Simulation summary

Within DFT (r2SCAN), LuTlS2 (R-3m) is found to have a bulk over shear modulus of 1.70, a longitudinal sound speed of 3.57 km/s, a transverse sound speed of 2.05 km/s, a mean sound speed of 2.28 km/s, a Debye temperature of 232 K and a minimum lattice thermal conductivity of 0.50 W/(m K). Within DFT (r2SCAN), Ga2Ru (Fddd) is found to have an elastic constant (C11) of 322 GPa, an elastic constant (C12) of 82.5 GPa, an elastic constant (C13) of 131 GPa, an elastic constant (C22) of 281 GPa, an elastic constant (C23) of 113 GPa and an elastic constant (C33) of 387 GPa. Within DFT (r2SCAN), Ru4InSb12 (Im-3) is found to have a field gradient Vzz (Ru) of 5.24 ×10²¹ V/m², a field gradient's asymmetry (Ru) of 0.00, a quadrupole coupling size (Ru) of 58.2 MHz, a highest NQR line (Ru) of 17.5 MHz, a field gradient Vzz (In) of 0.00 ×10²¹ V/m² and a field gradient Vzz (Sb) of -20.2 ×10²¹ V/m². Within r²SCAN + spin-orbit coupling, C5H5ClN2 (P2_1/c) is found to have a valence spin splitting of 0.00 meV, a valence spin splitting coefficient α of 0.00 eV Å, a conduction spin splitting of 0.00 meV and a conduction spin splitting coefficient α of 0.00 eV Å. VAgK2Cl6 (I4/m) was studied in hybrid DFT (HSE06), where its calculated band gap equals 2.90 eV. Within DFT (r2SCAN), GdTlNa2O4 (Fmmm) is found to have an electron mass (along a) of 0.34 m_e, an electron mass (along b) of 0.37 m_e and an electron mass (along c) of 0.44 m_e. GeSi15 (P1) was studied in DFT (r2SCAN), where its volume equals 20.3 Å³ per atom. Zn3Mn2V4C3 (C2/c) was studied in DFT (r2SCAN), where its states at the Fermi level per eV per atom of its element (V 3d) equals 0.98, its states at the Fermi level per eV per atom of its element (Mn 3d) equals 0.67, its states at the Fermi level per eV per atom of its element (Zn 3d) equals 0.018 and its states at the Fermi level per eV per atom of its element (C 2p) equals 0.057. Within DFT (r2SCAN), SnAu4Mg3 (Im-3m) is found to have an interband ε2 (3 eV) of 4.4 and an interband ε2 (5 eV) of 2.4. SnPbCa2Cl8 (P2/m) was studied in r²SCAN+rVV10 shifted to the HSE06 gap, where its refractive index at long wavelengths equals 1.89, its electronic permittivity equals 3.56, its refractive index at 589 nm equals 1.94, its birefringence at long wavelengths equals 0.037, its birefringence at 589 nm equals 0.040 and its Abbe number equals 23. AgMnP2O8 (C2/m) was studied in r²SCAN+U, where its electrons per atom (filled shells, O 2p) equals 5.0 and its band centre from the valence band top (filled shells, O 2p) equals -3.46 eV. Within DFT (r2SCAN), Rh3NiCa2Ge4 (P-4m2) is found to have a resistivity times mean free path along worst axis of 42.9 ×10⁻¹⁶ Ω m². Within r²SCAN+rVV10, PbTe (lead telluride) (P6_3/mmc) is found to have a mean Bader basin volume (Pb) of 32.1 Å³ and a mean Bader basin volume (Te) of 48.2 Å³. Within DFT (r2SCAN), PdNbGe (Pnma) is found to have a colour CIELAB (L*) of 78, a colour CIELAB (a*) of -3, a colour CIELAB (b*) of 5 and a colour CIELAB (C*) of 6. Within DFT (r2SCAN), Er5Si3 (P6_3/mcm) (remark: metallic, and in good metals electrons carry most of the heat) is found to have an electronic thermal conductivity by Wiedemann Franz at 300 K of 6.7 W/(m K), a bulk over shear modulus of 1.31, a longitudinal sound speed of 4.47 km/s, a transverse sound speed of 2.75 km/s, a mean sound speed of 3.03 km/s, a Debye temperature of 315 K and a minimum lattice thermal conductivity of 0.68 W/(m K). HfPbLi2F8 (I-4) was studied in r²SCAN shifted to the HSE06 gap + spin-orbit coupling, where its refractive index at 589 nm (across c) equals 1.63 and its refractive index at 589 nm (along c) equals 1.64. Within DFT (r2SCAN), Ru5Sc4Y (P4/mmm) is found to have a resistivity times mean free path along worst axis of 9.11 ×10⁻¹⁶ Ω m². Within hybrid DFT (HSE06), Mn2Tl3NaCl9 (P-3m1) is found to have a calculated band gap of 0.00 eV. Ti3FrF9 (C2/m) was studied in r²SCAN+U, where its sizes of spin moments (with spin-orbit coupling, Ti) equals 0.95 μB and its net spin moment (with spin-orbit coupling) equals 4.00 μB per formula unit. ThBiNSe2 (P4/nmm) was studied in r²SCAN+rVV10 shifted to the HSE06 gap, where its calculated onset above band gap equals 0.28 eV, its onset of direct absorption at 10 per μm equals 1.29 eV, its direct absorption at 589 nm equals 47 per μm and its efficiency of an ideal solar cell 0.5 μm thick by direct absorption equals 19.9 %. EuC2O2N2 (R3c) was studied in hybrid DFT (HSE06), where its calculated least direct gap equals 2.17 eV. Within DFT (r2SCAN), PdCeGeH (P4/nmm) is found to have a magnetic moment of 0.00 μB per atom. C8H24Br3N4O4Pd (C2) was studied in r²SCAN+rVV10, where its electrons per atom (filled shells, N 2p) equals 3.9, its band centre from the Fermi level (filled shells, N 2p) equals -7.09 eV, its electrons per atom (filled shells, H 1s) equals 0.5, its band centre from the Fermi level (filled shells, H 1s) equals -6.44 eV, its electrons per atom (filled shells, Pd 4d) equals 8.5 and its band centre from the Fermi level (filled shells, Pd 4d) equals -4.04 eV. Within DFT (r2SCAN), ZnAgMg6 (I4/mmm) is found to have a calculated band gap of 0.00 eV.